First-principles data

## Ba₂O₇V₂ (P1̄)
r2SCAN results
highest LO frequency of the IR-active modes: 954 cm-1

## Pb2(SeO4)F2 (C2/c)
r2SCAN results
highest LO frequency of the IR-active modes: 900 cm-1

## Ni₅O₁₅Sr₆ (R32)
r²SCAN+U and HSE06 results
highest LO frequency of the IR-active modes: 697 cm-1

## Li₃N₄Sr₂Ta (Pnnm)
r2SCAN results
highest LO frequency of the IR-active modes: 823 cm-1

## CdI2-type VCl2 (P-3m1)
r²SCAN+U+rVV10 and HSE06 results
highest LO frequency of the IR-active modes: 329 cm-1

## weberite-type F₇InNa₂Ni (Pnma)
r²SCAN+U and HSE06 results
highest LO frequency of the IR-active modes: 551 cm-1

## EuO₄Ta (C2/c)
r²SCAN and HSE06 results
highest LO frequency of the IR-active modes: 831 cm-1

## BiAlO3 (Pcca)
r2SCAN results
highest LO frequency of the IR-active modes: 842 cm-1